Formula	Symmetry	Case	Theory	Remark	Result
a Wulff-shaped particle of θ (C2/m) Al2O3	-	bare, from bulk and surface energies alone	r²SCAN+rVV10	this method missed its lab check	equivalent sphere diameter below which it is more stable than the α (corundum, R-3c) phase (at that phase's density) 3.7 nm
gaseous AlMe3(PMe3)	-	name: trimethyl(trimethylphosphine)aluminium	r²SCAN-D4//ωB97X-D3(BJ)	not checked against measurements	vertical ionization energy 8.21 eV; adiabatic ionization energy (AIE) 7.46 eV
rock salt AlN with Gd on 4.17% of the cation sites	-	stress-free, one quasi-random Al46Gd2N48 cell	DFT (r2SCAN)	not checked against measurements	cell length a 4.098 Å
a-WO3 surface (4.1 OH nm⁻²) representing the native oxide of tungsten	-	reaction Ru(tmm)(CO)3 → C7H5O3Ru* + H* (by C-H scission; Ru(tmm)(CO)3 = tricarbonyl(trimethylenemethane)ruthenium), surface cell area 1.46 nm²	optB88-vdW//r²SCAN+rVV10	not checked against measurements; one patch of a glass that a learned potential made	ΔE, separated reactants → adsorbed products 0.70 eV
InGaZnO4	P2/m	Ir on Ga's site, Ga and Zn ordered in rows, charge +1, spin 1/2, about Cs symmetry, nucleus: Ga with 5 O at 1.89 to 2.23 Å, 3.16 Å from the atom with the most spin	DD-PBE0 on HSE06 geometries	-	⁶⁹Ga quadrupolar coupling constant CQ 9.34 MHz; net unpaired spin inside the atomic Voronoi polyhedron -0.001 electrons
(10-10)-oriented LaCl3 surface	-	reaction La* + 3 Cl* + NH3(g) → La vacancy + LaCl3(NH3)(g) at a top La atom (originally bonded to 8 Cl), 1.96 nm² supercell	HSE06-D3(BJ)//r²SCAN+rVV10	not checked against measurements	overall energy of reaction per atom etched 3.83 eV
N on O's site in amorphous In-Ga-Zn oxide (In:Ga:Zn = 4:2:3)	-	at an O site originally bonded to Ga at 1.83 Å, Zn at 2.03 Å, In at 2.18 Å	HISS	a learned potential made the glass; not checked against measurements, and a related check on crystals missed; one site in one model	(-1/+1) CTL below the CBM 0.76 eV; (-1/+1) CTL above the VBM 2.28 eV
P21/m AuAl(010) with 8.1 O atoms per nm², deposited at random and annealed	-	mean of 2 samples, 160 Å² surface cell, cell with β = 92°	PBEsol + Boltzmann transport	the same calculation in r2SCAN missed its lab check on pure metals; a wider cell would probably scatter more	1 - p (0 for a specular surface) 0.700; excess resistivity × film thickness per surface, thick-film limit, mean over current directions 14.05 μΩ cm nm; excess resistivity × film thickness per surface, thick-film limit, for current flow along [100] 18.16 μΩ cm nm; added resistivity times thickness per surface of a thick film (current perpendicular to [100]) 9.94 μΩ cm nm
the gas-phase reaction Sn(NEt2)4 → SnH(NEt2)3 + EtN=CHMe	-	-	ωB97M-V//PBE0-D3(BJ)	not checked against measurements	ΔH^‡(298 K), single step 214.6 kJ mol⁻¹; activation Gibbs energy ΔG‡ at 298 K and 1 bar for a single step 215 kJ mol⁻¹; activation Gibbs energy ΔG‡ at 500 K and 1 bar for a single step 216 kJ mol⁻¹; activation Gibbs energy ΔG‡ at 700 K and 1 bar for a single step 216 kJ mol⁻¹
the gas-phase addition MoO2Cl2 + SiH4 → MoH(O)(SiH3O)Cl2	-	-	ωB97X-D3(BJ)	-	q(Mo) (Hirshfeld, reactant 1) 0.89 e; d(Si–H) of the reacting bond in the second reactant 1.48 Å; MBO(Si–H) for the reacting bond in the second reactant 0.96; Hirshfeld charge of the silicon atom in the second reactant 0.29 e
amorphous In-Zn oxide (In:Zn = 1:1)	-	O atom (bonded to 2 In and 2 Zn at 1.87 to 2.40 Å), defect-free, quenched sample 1	HSE06 on r²SCAN geometries	such values missed their lab check; a learned potential made the glass	C_Q (e²qQ/h) of ¹⁷O -1.98 MHz
reaction MoCp(CO)2(NO)(g) + 3/2 N2H4(g) → Mo(s) + 4 HCN(g) + 3 CO(g) + 7/2 H2(g)	-	-	RPBE//rev-vdW-DF2	this method missed its lab check, putting depositions too far uphill	E_elec(products) − E_elec(reactants) 5.45 eV; free energy of reaction, ΔGr, at 200 °C and a partial pressure of 1 bar for each gas -1.27 eV; free energy of reaction, ΔGr, at 300 °C and a partial pressure of 1 bar for each gas -2.42 eV; free energy of reaction, ΔGr, at 400 °C and a partial pressure of 1 bar for each gas -3.58 eV
(001) silicon with a Si4O5N2 overlayer	-	Si dangling bond (backed by three Si, a centre of the Pb family) near the interface, 0.9 Å into the Si from interface 1, total charge 0, reaction: Si-H + HF → Si-F + H2	r²SCAN+rVV10	one path at one site in one model; the reactants have a lower arrangement; not checked against measurements	relative energy of the initial configuration (zero: neutral passivated defect alone + gaseous HF) 0.34 eV
atomic O adsorbed on β-Si3N4(0001) with 6.0 Cl and 6.0 NH per nm²	-	coverage 0.67 per nm², reacted: OCl (with Cl from the surface, on Si)	RPBE-D3//r²SCAN+rVV10	not checked against measurements; other products may be lower	E_ads for reactive adsorption from the gas phase (negative if exothermic) -2.68 eV
Gd–Ge co-doped polar o-phase Hf0.5Zr0.5O2 (Pca2_1) with Gd on 12.5% and Ge on 6.25% of cation sites, compensated by vacancies on 3.12% of O sites	-	no applied stress, one SQS realization with cell contents Hf13Zr13Gd4Ge2O62	r²SCAN+rVV10	not checked against measurements	cell length a 5.245 Å; cell length b 5.103 Å; cell parameter c 5.119 Å
gas-phase reaction InCl2I → InClI + Cl	-	-	CCSD(T)//PBE0-D3(BJ)	not checked against measurements	DH_298 (bond dissociation enthalpy) 349.6 kJ mol⁻¹
isolated neutral Kr–Hf diatomic system	-	lowest state found, E(AB) − E(A) − E(B)	scalar-relativistic PBE0	not checked against measurements; lacks spin-orbit coupling, which matters here	pair potential V(r) at r = 3 Å 0.243 eV; pair potential V(r) at r = 3.25 Å 0.148 eV; pair potential V(r) at r = 3.5 Å 0.074 eV
free-standing (110) slab of polar orthorhombic (Pca21) HfO2 with 8 cation layers	-	c as the polar axis, uptake of 3 H2O per surface in a 36 Å² cell	r²SCAN+rVV10	not checked against measurements	mean bond length of surface oxygen with 3 cation neighbours 2.09 Å; mean QTAIM charge of surface O with 3 nearest-neighbour cations -1.31 e; ⟨dM–OH⟩ for 1-coordinate surface OH 2.09 Å; average Bader charge of surface OH bonded to 1 cation -0.69 e; mean metal–ligand bond length of surface OH species attached to 2 metal centres 2.16 Å; average Bader charge of surface OH bonded to 2 cations -0.69 e
aniline adsorbed on clean Ta(110)	-	0.81 intact molecules per nm²	r²SCAN+rVV10	-	E_def(surface) 0.53 eV; adsorbate deformation energy 0.71 eV; interaction energy of the strained adsorbate and surface in the distortion/interaction analysis -5.16 eV; nonlocal dispersion component of E_ads -0.78 eV
I⁻ + Co(CO)⁺ ion-pair channel of gas-phase CoI(CO) under electron impact	-	-	B2GP-PLYP-D3(BJ)//ωB97X-D3(BJ)	not checked against measurements	0 K thermochemical threshold energy 7.47 eV
rutile TiO2 with 1 Te for Ti in 8 formula units	-	stress-free, space group C2/m, the ideal rutile cell's axes a ≤ b, single domain at 0 K and fixed strain	DFT (LDA)	the same calculation in r2SCAN+rVV10 missed its lab check; functionals disagree on whether it's polar; the gap is narrow, which makes responses unsure; undoped rutile TiO2 comes out much too soft	ΔD/(ε0 ΔE) along c between E = ±1 MV/cm 294; induced dipole moment per unit volume along c in a 1 MV/cm field 25.96 μC/cm2; c-axis energy storage density (ESD) at 1 MV/cm 12.01 J/cm³
gas-phase dissociation SnH3(SiMe3) → SnH3 + SiMe3	-	-	r²SCAN-D4//ωB97X-D3(BJ)	not checked against measurements	0 K bond dissociation energy 2.74 eV
CNH2(a) → CNH(a) + H(a) on the Si-terminated (111) face of CoSi2	-	-	r²SCAN+rVV10//rev-vdW-DF2	not checked against measurements	reaction energy with each species adsorbed separately 0.08 eV
clean Ge(100)-p(2×2) surface with buckled dimers	-	etch step XeF2(g) → 2 F (each on 1 Ge) + Xe (near the surface, with no covalent bond to it) (XeF2 breaking its Xe-F bond), cell area 1.28 nm²	r²SCAN+rVV10	not checked against measurements; no saddle was found	activation energy relative to the start of the reaction path 0.00 eV